Formula  Symmetry  Method  Result
Cs2U2O7  C2/m  r2SCAN+D3(BJ)  calculated minimum direct band gap 1.923 eV
ScAsO4 (scandium arsenate)  P2_1/c  rSCAN  ΔEf -2.4 eV/atom